First-principles data

compound; method; remark; result
amorphous Si74B21Zr5 oxide; r2SCAN+rVV10; "a learned potential made the glass; the cells have voids"; "phonon heat capacity Cv(100 K) in the harmonic approximation 0.267 J/(g K); phonon heat capacity Cv(150 K) in the harmonic approximation 0.411 J/(g K); phonon heat capacity Cv(200 K) in the harmonic approximation 0.533 J/(g K); phonon heat capacity Cv(250 K) in the harmonic approximation 0.637 J/(g K); phonon heat capacity Cv(300 K) in the harmonic approximation 0.726 J/(g K); phonon heat capacity Cv(400 K) in the harmonic approximation 0.864 J/(g K)"
amorphous As16Ge15Te69; r2SCAN with HSE06's shift; a learned potential made the glass; index of refraction at 1550 nm 4.305
amorphous Ge₂₃Se₄₇Te₃₀; r2SCAN+rVV10; "a learned potential made the glass; this method failed its lab check; its conductivities tend to be low"; Allen–Feldman thermal conductivity κAF at T = 600 K 0.128 W m⁻¹ K⁻¹
amorphous Hf₀.₆₇La₀.₂₃Ba₀.₁O₁.₇₈₅; r2SCAN with HSE06's shift; a learned potential made the glass; "theoretical E_Tauc 5.574 eV; index of refraction at 633 nm 2.015"